DFT results

| Compound | Space group | Functional | Remark | Bulk modulus [GPa] | expt. |
|---|---|---|---|---|---|
| ordered Al$_{0.5}$Ga$_{1.5}$Si$_2$O$_7$ | #1 | SevenNet-0 (machine-learned potential) | - | 111 | - |
| CdAuLaAs$_2$ | #156 | r²SCAN | - | 50 | - |
| Ni$_2$ZrSi$_2$ | #139 | SevenNet-l3i5 (machine-learned potential) | - | 183 | - |
| BiIn$_3$Pd$_2$ | #42 | r²SCAN | - | 86 | - |
| Mg$_5$CdS$_6$ | #156 | PET-OMat-S (machine-learned potential) | - | 55 | - |
| Co$_3$AgNi | #8 | MACE-MPA-0 (machine-learned potential) | - | 162 | - |
| GaSb | Fm-3m | r²SCAN | - | 64 | GaSb (zincblende, F-43m): bulk modulus 56.3 GPa |
| ordered RuCu$_2$Al$_{2.5}$In$_{1.5}$ | #5 | PET-OMat-S (machine-learned potential) | - | 104 | - |
| Li2MgSnTe4 | I-4 | PET-OMat-S (machine-learned potential) | - | 22 | - |
| AuGa | Pnma | PBEsol | - | 109 | - |
| Zn$_2$Cu$_2$Pd | #166 | PBEsol | - | 151 | - |
| AlGa$_4$BN$_6$ | #156 | PBEsol | doubtful: the cell is unstable against strain in DFT | 205 | - |
| VLiSe$_2$ | #160 | PET-OMAD-S (machine-learned potential) | - | 69 | - |
| AlCr$_2$V$_3$ | #123 | PET-OMat-S (machine-learned potential) | - | 177 | - |
| MnFeSe$_3$ | #36 | SevenNet-l3i5 (machine-learned potential) | - | 90 | - |
| Zn$_6$Au$_2$CuTa$_3$ | #65 | PET-OMat-S (machine-learned potential) | - | 130 | - |